Simulation summary

Calculations on the S_O defect near the amorphous HfO2/1L WS2 interface (3.0 Å into the amorphous HfO2 from interface 1, at a site bonded to 3 Hf) with HSE06+D3(BJ) (remark: one site in one model; shallow levels aren't counted; includes a wider rearrangement of the stack; a more oxidized form may be more stable) yield an energetically favored charge state with EF at the top of the valence band of monolayer WS2 of 4 e and a thermodynamically stable charge state q at EF = Ec of monolayer WS2 of 0.00 e.